DFT results

a shorted capacitor of wurtzite ZnO (0001) between Si-ended NiSi2(111) electrodes, 8 cation planes thick, fluorite-type NiSi2 strained to fit the film, abrupt single-domain model, at the interface that the polarization points away from by r²SCAN+rVV10 (remark: not checked against measurements) => interplanar distance from the film's interfacial cation layer to the nearest electrode plane 2.44 Å, buckling of the first electrode layer 0.01 Å, areal Bader charge density of the nearer half of the electrode 4.74 e/nm², average atoms-in-molecules (AIM) charge q(O) of the film's outermost oxygen -1.40 e, maximum O–cation rumpling at the film's termination (positive for O outward) 0.77 Å
a shorted capacitor of tetragonal (P4mm) BaTiO3 (001) between Ir(001) electrodes, 16 cation planes thick, ending in TiO2 below and BaO above, fcc Ir strained to fit the film, abrupt single-domain model, polarized toward the top interface, at the interface that the polarization points toward by r²SCAN+rVV10 (remark: not checked against measurements) => interplanar distance from the film's interfacial cation layer to the nearest electrode plane 3.24 Å, buckling of the first electrode layer 0.04 Å, areal Bader charge density of the nearer half of the electrode -1.74 e/nm², average atoms-in-molecules (AIM) charge q(O) of the film's outermost oxygen -1.23 e, maximum O–cation rumpling at the film's termination (positive for O outward) -0.19 Å
a shorted capacitor of polar (Pca21) Hf0.5Zr0.5O2 (001) between Ti-ended TiN(111) electrodes, 10 cation planes thick, ordered alloy, rock-salt TiN strained to fit the film, abrupt single-domain model, polarization counted from cubic fluorite, at the interface that the polarization points away from by r²SCAN+rVV10 (remark: not checked against measurements; the film became distorted at an interface) => interplanar distance from the film's interfacial cation layer to the nearest electrode plane 2.77 Å, buckling of the first electrode layer 0.17 Å, areal Bader charge density of the nearer half of the electrode 6.13 e/nm², average atoms-in-molecules (AIM) charge q(O) of the film's outermost oxygen -1.40 e, maximum O–cation rumpling at the film's termination (positive for O outward) 1.67 Å
a shorted capacitor of wurtzite AlN (0001) between O-ended IrO2(100) electrodes, 8 cation planes thick, rutile IrO2 strained to fit the film, single domain, at the interface that the polarization points away from by r²SCAN+rVV10 (remark: not checked against measurements; an electrode reconstructed; an interface reacted) => interplanar distance from the film's interfacial cation layer to the nearest electrode plane 1.09 Å, buckling of the first electrode layer 2.14 Å, areal Bader charge density of the nearer half of the electrode -5.38 e/nm², average atoms-in-molecules (AIM) charge q(N) of the film's outermost nitrogen -1.44 e, maximum N–cation rumpling at the film's termination (positive for N outward) 2.18 Å
t-KNbO₃(001) (space group P4mm) between Ir-terminated IrAl(001) electrodes in short circuit, 17 cation planes thick, ending in NbO2, CsCl-type IrAl strained to fit the film, abrupt single-domain model, at the interface that the polarization points away from by r²SCAN+rVV10 (remark: not checked against measurements; the electrode is strained by up to 6.1%) => interplanar distance from the film's interfacial cation layer to the nearest electrode plane 2.12 Å, buckling of the first electrode layer 0.00 Å, areal Bader charge density of the nearer half of the electrode 0.13 e/nm², average atoms-in-molecules (AIM) charge q(O) of the film's outermost oxygen -1.15 e, maximum O–cation rumpling at the film's termination (positive for O outward) 0.01 Å
Mo/o-Hf₀.₅Zr₀.₅O₂/Mo stack in short circuit ((001)-oriented Pca2_1 film, (110)-oriented metal), 8 cation planes thick, ordered alloy, at +2% biaxial strain, bcc Mo strained to fit the film, abrupt single-domain model, polarization counted from cubic fluorite, at the interface that the polarization points toward by r²SCAN+rVV10 (remark: not checked against measurements; the film reconstructed here) => interplanar distance from the film's interfacial cation layer to the nearest electrode plane 2.51 Å, buckling of the first electrode layer 0.36 Å, areal Bader charge density of the nearer half of the electrode 0.58 e/nm², average atoms-in-molecules (AIM) charge q(O) of the film's outermost oxygen -1.28 e, maximum O–cation rumpling at the film's termination (positive for O outward) 1.06 Å
W/o-Hf₀.₅Zr₀.₅O₂/W stack in short circuit ((001)-oriented Pca2_1 film, (110)-oriented metal), 8 cation planes thick, ordered alloy, bcc W strained to fit the film, single domain, polarization counted from cubic fluorite, with Si in place of all the outermost cations at its top interface, polarized away from the top interface, at the interface that the polarization points away from by r²SCAN+rVV10 (remark: not checked against measurements; an interface reacted; the film reconstructed here) => interplanar distance from the film's interfacial cation layer to the nearest electrode plane 2.67 Å, buckling of the first electrode layer 0.23 Å, areal Bader charge density of the nearer half of the electrode 5.46 e/nm², average atoms-in-molecules (AIM) charge q(O) of the film's outermost oxygen -1.31 e, maximum O–cation rumpling at the film's termination (positive for O outward) 1.43 Å
a shorted capacitor of wurtzite Al0.75Sc0.25N (0001) between Ta-ended TaN(111) electrodes, 8 cation planes thick, ordered alloy with zigzag chains of the rarer cation, rock-salt TaN strained to fit the film, abrupt single-domain model, at the interface that the polarization points away from by r²SCAN+rVV10 (remark: not checked against measurements; an electrode reconstructed) => interplanar distance from the film's interfacial cation layer to the nearest electrode plane 2.59 Å, buckling of the first electrode layer 0.04 Å, areal Bader charge density of the nearer half of the electrode 4.27 e/nm², average atoms-in-molecules (AIM) charge q(N) of the film's outermost nitrogen -2.11 e, maximum N–cation rumpling at the film's termination (positive for N outward) 0.58 Å